Hg3SeTe2 [I-4m2], (100) surface, 4.5 Å film / PBEsol / electron affinity: 4.06 eV
In4AlN5 [Cm], (010) surface, 5.1 Å film / PBEsol / electron affinity: 4.59 eV
Sc$_2$Zn$_2$O$_5$ (10$\bar{1}$0) surface [P$\bar{3}$m1], 11.0 Å thick layer / optPBE-vdW / electron affinity: 3.92 eV
TiSnPtSe$_6$ [P312], free-standing 2D crystal, 1 layer thick / rVV10 / electron affinity: 5.53 eV
SrCrMn2F8(100) surface [Cmmm, #65], 7.0 Å film / r2SCAN (remark: not the ground state) / electron affinity: 3.09 eV
CdZn$_4$S$_2$Se$_3$ (11$\bar{2}$0) surface [R3m], 4.0 Å thick layer / HISS / electron affinity: 3.10 eV
pyrite-type GeN2 [Pa-3], (001) surface, 7.0 Å film / r2SCAN / electron affinity: 3.80 eV
CdSn$_2$I$_6$ [C2/m], free-standing 2D crystal, 1 layer thick / r²SCAN+D3(BJ) / electron affinity: 3.66 eV
In2GaAlS6 [C2/c], (010) surface, 7.8 Å film / HSE06 / electron affinity: 4.65 eV
matlockite-type BaFI (100) surface [P4/nmm], 6.9 Å thick layer / BLYP / electron affinity: 1.43 eV
SrTe$_2$ (100) surface [I4/mcm], 3.5 Å thick layer / WC / electron affinity: 3.73 eV
CsRbZn2P2 [P-3m1], (11-20) surface, 8.1 Å film / r²SCAN+D3(BJ)-ATM / electron affinity: 1.70 eV